Simulation summary

DD-PBE0 on HSE06 geometries run on c-BN, defect pair of B-site Si and B-site Mg, charge +1, spin 1/2, about Cs symmetry, nucleus: B with 4 N at 1.53 to 1.56 Å, 1.53 Å from the atom with the most spin, mean of 2 alike finished: isotropic ¹¹B hyperfine coupling constant = -18.4 MHz, ¹¹B anisotropic hyperfine constant b (A∥ = a + 2b) = 1.64 MHz, ¹¹B quadrupolar coupling constant C_Q = 0.43 MHz, N↑ − N↓ in the atom's Voronoi cell = -0.005 electrons